Computed values

ordered Ca3In0.5Ga0.5O (Fm-3m, cubic), pressurized to 1 GPa by r2SCAN+SOC => DOS within ~0.2 eV of EF 0.658 states/eV per atom
Mo4Nb2W3 (P-3m1, trigonal), (0001)-plane biaxial strain: -1% by HSE06 => DOS within ~0.2 eV of EF 0.306 states/eV per atom, E_strain 4.297 meV atom⁻¹, average in-plane stress (σxx + σyy)/2 (tensile > 0) -4.212 GPa
In3Al2P4Sb (R3m), +4.5% biaxial strain in the (0001) plane, other dimensions held by optB86b-vdW => DOS within ~0.2 eV of EF 0.035 states/eV per atom
La2Sc2Ge2N (I4/mmm) by MS-PBEl => DOS within ~0.2 eV of EF 0.777 states/eV per atom
AgC2Cu (C2/m, monoclinic), constrained to the AgCuO2 lattice by SOGGA => DOS within ~0.2 eV of EF 0.241 states/eV per atom, mean magnitude of the group velocity on the Fermi surface 3.452 10⁵ m/s, ħω_p (directional average) 2.881 eV, direction-averaged ρλ 25.98 10⁻¹⁶ Ω m²
MoNiO3 (R-3, rhombohedral), (0001)-plane biaxial strain: +1% by r²SCAN => DOS within ~0.2 eV of EF 0.328 states/eV per atom, spin polarization near EF 69.09 %, largest local spin magnetic moment μ_spin 1.496 μ_B, E_strain 1.963 meV atom⁻¹, average in-plane stress (σxx + σyy)/2 (tensile > 0) 2.943 GPa
C2CoSc (P4/nmm, tetragonal) by PBEsol => DOS within ~0.2 eV of EF 0.168 states/eV per atom
SSc2 (P-3m1, trigonal), uniaxially strained by +1.2% along [1-100] by SCAN => DOS within ~0.2 eV of EF 1.006 states/eV per atom, mean magnitude of the group velocity on the Fermi surface 2.412 10⁵ m/s
ordered In0.5Ga0.5P0.5Sb0.5 (P3m1, trigonal), (0001)-plane biaxial strain: -1% by HSE06 => DOS within ~0.2 eV of EF 0.067 states/eV per atom
CoCuPt2 (P4/mmm, tetragonal) by r²SCAN => DOS within ~0.2 eV of EF 0.642 states/eV per atom, mean magnitude of the group velocity on the Fermi surface 4.989 10⁵ m/s, spin polarization near EF -47.77 %, largest local spin magnetic moment μ_spin 2.224 μ_B
PtRhVW (Pmmm, orthorhombic), strained +3% in shear between [100] and [001] by PBEsol => DOS within ~0.2 eV of EF 0.547 states/eV per atom, mean magnitude of the group velocity on the Fermi surface 5.794 10⁵ m/s, E_strain 7.556 meV atom⁻¹, τ 5.762 GPa
Cr2Co (Fd-3m), -0.5% biaxial strain in the (111) plane by PBEsol (remark: doubtful: the average over energy may be far from the value at the Fermi level itself, and can even change the other way) => DOS within ~0.2 eV of EF 1.072 states/eV per atom